Computed values

PBE+D3 predicts that Zn_In (site 2 of 2) in Ga1 In2 P3 (P3m1) (1 out of 8) has a substitutional energy of 0.3 eV.

DFT-r2SCAN predicts that Zn_Ca in Ca1 Pd5 Se1 (P4/mmm) (1 out of 4) has a substitutional energy of 0.9 eV.

optB88-vdW gives Co_Ni (site 2 of 3) in Ni3 Pt1 Si4 (Pm) (1 out of 12) (remark: doubtful: it includes the strain energy of another functional's geometry) a substitutional energy of -0.3 eV.

DFT-PBEsol gives Ge_P (next to 3 Ga and 1 In) in Ga2 In1 P3 (Cm) (-3.6% (11-20) biaxial strain ({110} of the parent cubic lattice), 1 out of 12 replaced) (remark: doubtful: it includes the strain energy of another functional's geometry) a substitutional energy of 1.4 eV.